DFT results

PET-MAD-S 1.6 (machine-learned potential) predicts that Y4CNS2 (P2/m) (+1.6% biaxial strain in the (001) plane) has a strain energy Es of 6.389 meV per atom and a mean biaxial stress (tension positive) of 3.402 GPa.